Simulation summary

[DFT (PBEsol)] Ru4RhAl5 (P4/m): density of states within about 0.2 eV of the Fermi level = 0.686 states/eV per atom, shear modulus (Hill average) = 114.7 GPa, Young's modulus (Hill average) = 292.9 GPa, elastic constant C11 = 366.5 GPa, elastic constant C12 = 133.5 GPa, elastic constant C13 = 155.7 GPa